First-principles data

| compound | system | functional | remark | log10[r_uptake(bare SiGe)/r_uptake(SiO2)] at 500 °C (lower bound) | log10[r_uptake(bare SiGe)/r_uptake(SiO2)] at 600 °C (lower bound) | upper limit of log10 uptake-rate selectivity for bare SiGe over SiO2 at 500 °C | upper limit of log10 uptake-rate selectivity for bare SiGe over SiO2 at 600 °C |
|---|---|---|---|---|---|---|---|
| bare Si0.5Ge0.5(100), with buckled dimers (p(2×2)) versus amorphous SiO2 with 4.1 OH per nm² | initial uptake of GeH4 with no inhibitor, precursor pressure of 10 Pa | transition-state theory on HSE06-D3(BJ)//r²SCAN+rVV10 (no better than guessing on published processes) | r2SCAN+rVV10 missed its lab check on sticking probabilities; first steps on ideal surfaces, not a film's selectivity; one patch of a glass that a learned potential made; the limits are for a further step that takes 1 s or no time; the reference surface relaxed to a lower form; the slab has a lower form; this approach missed its lab check on selectivity; uptake on bare SiGe may be too low | 9.0 | 6.6 | 10.2 | 9.1 |